DFT results

r²SCAN+rVV10 gives K3Ga2Sb2 in Immm a plasma energy ħω_p of 1.60 eV, a Fermi velocity vF (rms) of 3.61 ×10⁵ m/s, a product of electrical resistivity ρ and carrier mean free path λ of 73.1 ×10⁻¹⁶ Ω m², a plasma frequency along the direction where it is lowest of 0.39 eV, a Drude plasma energy (maximum over directions) of 2.07 eV and a ρλ along the most favorable axis of 46.8 ×10⁻¹⁶ Ω m².
r²SCAN gives LiZr2(PO4)3 in R-3c a mean net atomic charge of Li from Bader analysis of 0.94 e, a mean net atomic charge of Zr from Bader analysis of 2.81 e, a mean net atomic charge of P from Bader analysis of 3.91 e and a mean net atomic charge of O from Bader analysis of -1.53 e.
r²SCAN shifted to the HSE06 gap gives KNa3Pa2S6 in C2/m a theoretical absorption onset relative to the band gap of 0.08 eV, a direct optical absorption onset E_onset at 10 μm⁻¹ of 4.63 eV, an optical absorption coefficient for vertical transitions at a wavelength of 589 nm of 0.65 per μm and a η_max of an ideal 0.5 μm thick solar cell (direct transitions only) of 17.6 %.
r²SCAN+rVV10 gives Sr3ThTe7 in Imm2 a Sr 4d PDOS at EF (states/eV/Sr atom) of 0.080, a Th 6d PDOS at EF (states/eV/Th atom) of 0.058, a Th 5f PDOS at EF (states/eV/Th atom) of 0.078, a Te 5s PDOS at EF (states/eV/Te atom) of 0.005 and a Te 5p PDOS at EF (states/eV/Te atom) of 0.36.